| crystal | system | functional | remark | result |
|---|---|---|---|---|
| O vacancy with added 2 F near the interface of SiO2 on the polar faces of 4H-SiC | 3.1 Å from interface 1 on the amorphous SiO2 side, Si-face (0001) 4H-SiC/SiO2 interface | HSE06 hybrid DFT | one site in one model; its depth differs with its charge | net magnetic moment (spin only) in charge state 0 0.00 μB |
| Se on S's site beside a vacancy of S in the same plane in free-standing monolayer 2H-MoS2 | - | HSE06 hybrid DFT | such sites, shapes and spins missed their lab check | overall spin moment when the charge is -1 1 μB; minimum Se–Mo distance for defect charge -1 2.50 Å; net atomic charge of Se from Bader analysis, charge state -1 -0.50 e |
| (V_O + H) near the interface of GaN(0001) with overlying HfO2 | amorphous HfO2 on GaN(0001) (Ga face), interface no. 1, 0.8 Å from the interface into the HfO2 | HSE06 hybrid DFT | one site in one model; the passivant doesn't stay bonded at the defect | net magnetic moment (spin only) in charge state +3 0.00 μB; shortest bond length of the H atom, to O, charge state +3 0.976 Å; IAO charge of the H atom, charge state +3 0.39 e |
| SiO2/Si0.75Ge0.25(110) interface with the Si0.75Ge0.25 strained to Si | Si dangling bond (backed by three Si, a centre of the Pb family) with added OH near the interface, 0.8 angstroms inside the Si0.75Ge0.25 from interface 2 | HSE06 hybrid DFT | one site in one model | net magnetic moment (spin only) in charge state 0 0.00 μB |